DFT results

zinc-blende SiGe in F-43m, Ga on Si's site next to a vacancy of Si, an ordered alloy, net spin 0 μB at charge -1 and 1 μB at charge -2; DD-r²SCAN (remark: the same atoms are lower as another defect; the spin is unsure; the pair isn't bound at some charges); mass-weighted displacement ΔQ between the charge states (-1/-2): 2.11 amu^½ Å; largest displacement of an atom between the charge states (-1/-2): 0.11 Å
monoclinic hafnium oxide in #14, hydrogen-nitrogen pair (H(i)–N(i)), net spin 0 μB at charge +2 and 1 μB at charge +1, in a metastable form at charge +2; HSE06 (remark: one charge is never the lowest (negative U); such values missed their lab check); relaxation energy (charge +2, from the geometry of charge +1): 2.22 eV
Ru(0001) surface with a 1/4 ML p(2×2) oxygen adlayer in hcp hollow sites, surface Ru atom (bonded to O and 9 Ru, and to Cl of the adsorbate; 1.1 Å below the adsorbate-free surface's top heavy atom; one of 2 alike) beside intact adsorbed TaCl5, coverage 0.99 per nm²; PBEsol ΔSCF on r²SCAN+rVV10 geometries (remark: its lab check passed, but had no case like this); core-level Ru 3d5/2 binding energy (from the Fermi level, calibrated to one measured line): 280.14 eV; core-level Ru 3d5/2 binding-energy shift (relative to the substrate's own line): 0.14 eV
Si4O5N2 in the amorphous state, reaction Si-O + HF → Si-F + H-O of one molecule with one Si-O bond, at one 1.64 Å bond picked for a low transition state, with the attacked Si bonded to 3 O and 1 N, and the leaving O to 2 Si at an angle of 94° to the bond; transition-state theory on r²SCAN+rVV10 (remark: not checked against measurements; a learned potential made the glass; no tunnelling or back reaction); log10 of the prefactor in s⁻¹ (including the zero-point term, 25 °C): 13.5; log10 of the rate constant in s⁻¹ (once the molecule is beside the bond, 400 °C): 7.9; log10 of the rate per bond in s⁻¹ (in equilibrium with the gas at 1 bar, 400 °C): 4.9; log10 of the prefactor in s⁻¹ (including the zero-point term, 400 °C): 12.7; log10 of the rate constant in s⁻¹ (once the molecule is beside the bond, 900 °C): 9.7; log10 of the rate per bond in s⁻¹ (in equilibrium with the gas at 1 bar, 900 °C): 5.3
gaseous Ni(PH3), name: (phosphine)nickel; ωB97X-D3(BJ); zero-point energy: 0.744 eV; lowest harmonic wavenumber: 446 cm-1; highest harmonic wavenumber: 2448 cm-1
cubic carbon in #227, primary C recoil, bonded to 4 C, 184-atom cell at 0 K, kicked about 3° off [110], 37° from pointing at a bonded neighbour, on a line that passes 0.1 Å from the C atom 2.5 Å ahead, one trajectory after a recoil of 61.6 eV; r²SCAN (remark: not checked against measurements); potential energy over the perfect crystal's (at the trajectory's highest frame): 52.56 eV
amorphous SiO2 film surface with an areal OH density of 4.1/nm², reaction [C4H9O3P]H* + Mo(NtBu)2(NMe2)2 → [C4H9O3P]Mo(NtBu)2(NMe2)* + HNMe2 (Mo(NtBu)2(NMe2)2 = bis(tert-butylimido)bis(dimethylamido)molybdenum) at a full inhibitor layer of butylphosphonic acid (bound by BuPO3H2 + OH* → PC4H10O3* + H2O; 3.4 per nm²), 1.45 nm² cell, gas at 10 Pa; transition-state theory on ωB97M-V//r²SCAN+rVV10 (remark: not checked against measurements; from a constrained structure, not a true saddle; one patch of a glass that a learned potential made; the slab has a lower form; with estimated vibrations); log10 of the net rate per site in s⁻¹, ignoring competing reactions (150 °C): 3.8; log10 of the net rate per site in s⁻¹, ignoring competing reactions (250 °C): 1.7; log10 of the net rate per site in s⁻¹, ignoring competing reactions (350 °C): 0.2
gaseous Ru(PF3)3, name: tris(trifluorophosphine)ruthenium; ωB97X-D3(BJ) (remark: a ground state's spin is unsure); Hirshfeld charge on the Ru atom: 0.07 e; least positive Hirshfeld charge on one trifluorophosphine ligand: -0.05 e; most positive Hirshfeld charge on one trifluorophosphine ligand: 0.03 e
magnesium-doped wurtzite ZnO (16.7% of cation sites), (0001) film at -1% biaxial strain, one quasi-random Zn40Mg8O48 cell, uniform polarization reversal through the layered hexagonal structure; LDA (remark: not checked against measurements); switching barrier: 297.3 meV per formula unit; energy of the reversed state relative to the start, with the dopants left in place: -0.1 meV per formula unit
interstitial O in amorphous In-Ga-Zn-O with an In:Ga:Zn atomic ratio of 1:3:2, at a site where it rests at charge 0 as a peroxide ion, with O bonded to Ga at 1.96 Å, Zn at 2.13 Å, and O bonded to Ga at 1.94 Å, Ga at 2.19 Å; HSE06 (remark: a learned potential made the glass; not checked against measurements, and a related check on crystals missed; a single hole may be bound too weakly; one site in one model); transition level below conduction band (0/-1): 0.53 eV; transition level below conduction band (-1/-2): 1.59 eV; transition level above valence band (0/-1): 2.19 eV; transition level above valence band (-1/-2): 1.14 eV
amorphous indium-gallium oxide (3:1 In:Ga), In atom (bonded to 6 O; 3.63 Å from the defect) at an O vacancy holding one H (charge +1; as H on metal; the missing O was bonded to 2 In and 2 Ga; nearest metals Ga at 2.0 Å, In at 2.1 Å, Ga at 2.3 Å, In at 2.7 Å and Ga at 3.3 Å); r²SCAN (remark: such values missed their lab check, which had only other elements; a learned potential made the glass); quadrupole coupling C_Q of ¹¹⁵In: -97 MHz; field-gradient asymmetry η: 0.69
AlN (wurtzite), Mg content 16.7% and Ge content 16.7% of cation sites, stress-free, one quasi-random Al32Mg8Ge8N48 cell; r²SCAN+rVV10; static permittivity perpendicular to c (at fixed strain): 8.25; static permittivity along c (at fixed strain): 9.46
gas-phase Ga(SiH3)2⁺ production via e⁻ + Ga(SiH3)3 → Ga(SiH3)2⁺ + SiH3 + 2e⁻; PBE0-D3(BJ)//ωB97X-D3(BJ) (remark: not checked against measurements); thermochemical threshold energy at 0 K: 9.00 eV
isolated neutral Ti–Kr atom pair, lowest electronic state found, head-on collision, by centre-of-mass energy; scalar-relativistic MP2 (remark: not checked against measurements); distance of closest approach (at 1000 eV): 0.553 Å
hydroxylated α-Al2O3(0001), with 15.3 bridging OH per nm², Hf atom (in C6H16HfN2; bonded to 2 N, and to 3 O of the surface) of the adsorbed product of the step O-H* + O-Hf(NEtMe)3* → (O)2Hf(NEtMe)2* + HNEtMe (earlier: Hf(NEtMe)4 binds at O-H and loses NEtMe as HNEtMe), coverage 0.73 per nm²; HSE06 ΔSCF on r²SCAN+rVV10 geometries (remark: not checked against measurements; the product may have lower forms; less sure for a transition metal in a compound); core-level Hf 4f7/2 binding-energy shift (relative to Hf bonded to 4 N in gaseous Hf(NEtMe)4): -0.40 eV
tetragonal HfO2 in P42/nmc with Y at 6.25% and Ti at 3.12% of the cation sites and O vacancies at 1.56% of the O sites for charge neutrality, stress-free, one quasi-random Hf29Y2TiO63 cell; r²SCAN+rVV10; density: 10.055 g/cm³; effective polar phonon frequency: 215 cm-1